{"formula": "orthorhombic InGaAlP3", "sg": "Imm2", "case": "(001) biaxial strain, ε = +2%", "xc": "revPBE", "harmonic average of the effective mass of holes over crystal directions [m₀]": 0.225, "strain energy E_s [meV per atom]": 5.950, "avg. in-plane stress (+ = tension) [GPa]": 2.077}
{"formula": "cubic PbTiO3", "sg": "Pm-3m", "xc": "WC", "harmonic average of the effective mass of holes over crystal directions [m₀]": 0.435}
{"formula": "trigonal In4TeSeS2", "sg": "P3m1", "xc": "LAK", "harmonic average of the effective mass of holes over crystal directions [m₀]": 0.369}
{"formula": "PbSiN2", "sg": "P3m1", "case": "+1% biaxial strain in the (0001) plane, other dimensions held", "xc": "PBE+D3(BJ)", "harmonic average of the effective mass of holes over crystal directions [m₀]": 0.463, "strain energy E_s [meV per atom]": 3.010, "avg. in-plane stress (+ = tension) [GPa]": 3.265}